compound; space group; system; method; calculated bandgap energy [eV]; experimental value
Ca2SnSe6O; -; 2D sheet; PBEsol+D3(BJ); 1.55; -
21R-SiC; R3m; +0.8% biaxial strain in the (0001) plane; DFT (PBE); 1.83; unstrained SiC (21R, R3m): band gap 2.86 eV (exciton energy gap, at 4.2 or 6 K)